Calculated properties

| compound | symmetry | functional | remark | result |
|---|---|---|---|---|
| Mo2ReSi | No. 131 | vdW-DF-cx | - | formation energy per atom -0.20 eV/atom |
| Er3Pt4 | No. 148 | r²SCAN | 4f moments left out | net magnetization 0.00 Bohr magnetons per atom |
| Pd3Al | I4/mmm | r²SCAN | - | K_0 181 GPa |
| Th3AsN3 | No. 136 | r²SCANh | - | net magnetization 0.00 Bohr magnetons per atom |
| K2LaSb3O10 | No. 141 | r²SCAN | - | formation energy per atom -2.05 eV/atom |
| Ta3HgC2S2 | No. 166 | r²SCAN | - | formation energy per atom -0.79 eV/atom |
| Hg2AlBr5 | No. 4 | r²SCAN+rVV10 | - | calculated band-gap energy 2.96 eV |
| LaTaO4 | No. 88 | r²SCAN | - | net magnetization 0.00 Bohr magnetons per atom |